Computed values

Formula	Case	Theory	Remark	Ns↑ − Ns↓ in the atom's PAW sphere [electrons]	Atomic p spin population (PAW sphere) [electrons]	d component of the site-projected spin magnetisation (PAW sphere) [electrons]
low-density a-InGaZnO4 model with ρ = 5.24 g·cm⁻³	In atom (neighbours O at 2.08, 2.08, 2.23, 2.40 and 2.47 Å; nearest metal Zn at 2.98 Å; 3.77 Å from the defect) at an O vacancy holding one H (charge 0; as H on metal; the missing O was bonded to 2 Ga and 1 Zn; nearest metals Ga at 1.7 Å, Ga at 1.8 Å, Zn at 3.1 Å, Zn at 3.4 Å and In at 3.8 Å)	HSE06 on r2SCAN geometries	a learned potential made the glass; this form is never the stable one in HSE06	0.035	0.032	0.010